## Gd2Mo3O12 (gadolinium molybdate) (space group C2/c)
r2SCAN meta-GGA results
m_e*: 3.10 m₀